Computed values

Q: What does r2SCAN give for monoclinic BaZn2F7 (P21/c, no. 14)?
A: The mean Bader atomic volume of barium is 23.1 Å3, the mean Bader atomic volume of zinc is 7.8 Å3 and the mean Bader atomic volume of fluorine is 13.2 Å3.

Task: estimate the r2SCAN result for cubic TaNbMoMn (F-43m, no. 216).
Answer: real part of the dielectric function at 633 nm 9.6 and imaginary dielectric function ε2(633 nm) 26